DFT results

spinel Ni2GeO4, (001) biaxial strain, ε = +1%
functional: HSE06
crystallographic density Dx: 5.991 g/cm^3
average nearest-neighbor distance: 1.858 Å
shortest Ni–neighbor distance in the first coordination shell: 2.051 Å
distance from nickel to the furthest atom in its first coordination sphere: 2.078 Å
perpendicular strain ε⊥ along the (001) normal: -0.949 %

MoRu3 in P63/mmc
functional: r²SCAN
crystallographic density Dx: 11.86 g/cm^3
average nearest-neighbor distance: 2.676 Å
unit-cell edge length a: 5.462 Å
length of lattice vector c: 4.325 Å
average distance from the Mo site to its 12 nearest neighbors: 2.704 Å

iron cobalt telluride (FeCoTe2) in P-3m1
functional: r²SCAN
crystallographic density Dx: 8.937 g/cm^3
average nearest-neighbor distance: 2.591 Å
average distance from Co to its 8 nearest neighbors: 2.621 Å
average distance from Fe to its 8 nearest neighbors: 2.608 Å

hafnium niobium nitride (Hf2NbN2) in R3m
functional: r²SCAN
crystallographic density Dx: 11.89 g/cm^3
average nearest-neighbor distance: 2.245 Å
unit-cell edge length a: 3.111 Å
length of lattice vector c: 23.89 Å
average distance from the Nb site to its 6 nearest neighbors: 2.230 Å

ordered Sn0.5Ge0.5P0.5As0.5 in R3m
functional: r²SCAN
crystallographic density Dx: 4.941 g/cm^3
average nearest-neighbor distance: 2.505 Å
unit-cell edge length a: 4.493 Å
length of lattice vector c: 17.14 Å
average distance from the Sn site to its 4 nearest neighbors: 2.644 Å

indium silicide (In6Si5) in R-3c
functional: r²SCAN
crystallographic density Dx: 5.232 g/cm^3
average nearest-neighbor distance: 2.603 Å
unit-cell edge length a: 12.23 Å
length of lattice vector c: 12.19 Å
average distance from the In site to its 5 nearest neighbors: 2.794 Å

Ca2NF in R-3m
functional: r²SCAN
crystallographic density Dx: 3.054 g/cm^3
average nearest-neighbor distance: 2.441 Å
unit-cell edge length a: 3.529 Å
length of lattice vector c: 17.12 Å
average distance from the Ca site to its 6 nearest neighbors: 2.491 Å

barium oxide (BaO) in P4_2/mnm
functional: r²SCAN
crystallographic density Dx: 4.720 g/cm^3
average nearest-neighbor distance: 2.572 Å
unit-cell edge length a: 6.949 Å
length of lattice vector c: 4.469 Å
average distance from the Ba site to its 4 nearest neighbors: 2.573 Å
experiment: BaO (halite, Fm-3m): density 6.09 g/cm³ (calculated from molar volume)

ordered RbNa0.5Li0.5Te in P-4m2
functional: PBEsol
crystallographic density Dx: 3.697 g/cm^3
average nearest-neighbor distance: 3.238 Å
unit-cell edge length a: 5.031 Å
length of lattice vector c: 8.095 Å
average distance from the Rb site to its 9 nearest neighbors: 3.721 Å

barium calcium hydride (Ba2CaH6) in Fm-3m
functional: r²SCAN
crystallographic density Dx: 3.466 g/cm^3
average nearest-neighbor distance: 2.346 Å
unit-cell edge length a: 8.503 Å
average distance from the Ca site to its 6 nearest neighbors: 2.157 Å

lutetium oxide (Lu2O3) in R-3
functional: r²SCAN
crystallographic density Dx: 9.175 g/cm^3
average nearest-neighbor distance: 2.175 Å
unit-cell edge length a: 5.686 Å
length of lattice vector c: 15.44 Å
average distance from the Lu site to its 6 nearest neighbors: 2.243 Å
experiment: Lu2O3 (Ia-3): density 9.4 g/cm³ (powder)

intermetallic Pd2AlSn3 in Pn-3m
functional: r²SCAN
crystallographic density Dx: 7.763 g/cm^3
average nearest-neighbor distance: 2.746 Å
unit-cell edge length a: 6.341 Å
average distance from Al to its 4 nearest neighbors: 2.746 Å
average distance from Sn to its 4 nearest neighbors: 2.746 Å

Al2HfZn3 in P4/mmm
functional: r²SCAN
crystallographic density Dx: 7.447 g/cm^3
average nearest-neighbor distance: 2.709 Å
unit-cell edge length a: 3.254 Å
length of lattice vector c: 9.027 Å
average distance from the Al site to its 14 nearest neighbors: 2.885 Å

intermetallic Ir7Cu in Fm-3m
functional: r²SCAN
crystallographic density Dx: 20.92 g/cm^3
average nearest-neighbor distance: 2.704 Å
unit-cell edge length a: 7.648 Å
average distance from the Ir site to its 12 nearest neighbors: 2.704 Å

ordered Cd1.5Zn0.5Au in P4/mmm
functional: r²SCAN
crystallographic density Dx: 11.80 g/cm^3
average nearest-neighbor distance: 2.889 Å
unit-cell edge length a: 3.568 Å
length of lattice vector c: 8.807 Å
average distance from the Cd site to its 14 nearest neighbors: 3.107 Å

lithium vanadium telluride (Li3VTe4) in P-43m
functional: HSE06
crystallographic density Dx: 3.355 g/cm^3
average nearest-neighbor distance: 2.593 Å
average distance from the Li site to its 4 nearest neighbors: 2.760 Å

TiHfCN in Pmm2
functional: r²SCAN
crystallographic density Dx: 9.212 g/cm^3
average nearest-neighbor distance: 2.241 Å
unit-cell edge length a: 2.786 Å
unit-cell parameter b: 3.082 Å
length of lattice vector c: 5.299 Å
average distance from the Hf site to its 6 nearest neighbors: 2.276 Å

barium silver arsenide (BaAg2As4) in Fddd
functional: PBEsol
crystallographic density Dx: 6.525 g/cm^3
average nearest-neighbor distance: 2.616 Å
unit-cell edge length a: 6.992 Å
unit-cell parameter b: 8.563 Å
length of lattice vector c: 22.20 Å
average distance from the As site to its 3 nearest neighbors: 2.480 Å

intermetallic TaPtAl in F-43m
functional: r²SCAN
crystallographic density Dx: 12.18 g/cm^3
average nearest-neighbor distance: 2.613 Å
unit-cell edge length a: 6.035 Å
average distance from the Al site to its 4 nearest neighbors: 2.613 Å

intermetallic MgPt2In in I4/mmm
functional: r²SCAN
crystallographic density Dx: 13.33 g/cm^3
average nearest-neighbor distance: 2.816 Å
unit-cell edge length a: 4.181 Å
length of lattice vector c: 7.545 Å
average distance from the In site to its 12 nearest neighbors: 2.863 Å

Ge9C5 in R3m
functional: r²SCAN
crystallographic density Dx: 5.758 g/cm^3
average nearest-neighbor distance: 2.103 Å
unit-cell edge length a: 3.211 Å
length of lattice vector c: 69.14 Å
average distance from the C site to its 4 nearest neighbors: 1.937 Å

intermetallic YScTa in I4mm
functional: PBEsol
crystallographic density Dx: 7.514 g/cm^3
average nearest-neighbor distance: 3.019 Å
unit-cell edge length a: 3.083 Å
length of lattice vector c: 14.63 Å
average distance from the Ta site to its 12 nearest neighbors: 3.084 Å

AgGaGeS4 in I-4
functional: HSE06
crystallographic density Dx: 3.886 g/cm^3
average nearest-neighbor distance: 2.283 Å
unit-cell edge length a: 5.773 Å
length of lattice vector c: 9.706 Å
experiment: AgGaGeS4 (Fdd2): density 3.97 g/cm³ (X-ray density, X-ray diffraction)

TaCo3 in I4/mmm
functional: r²SCAN
crystallographic density Dx: 12.26 g/cm^3
average nearest-neighbor distance: 2.549 Å
unit-cell edge length a: 3.604 Å
length of lattice vector c: 7.458 Å
average distance from the Co site to its 12 nearest neighbors: 2.578 Å
experiment: TaCo3 (α, Cu3Au type, Pm-3m): density 12.25 g/cm³ (X-ray density, metastable phase, X-ray diffraction)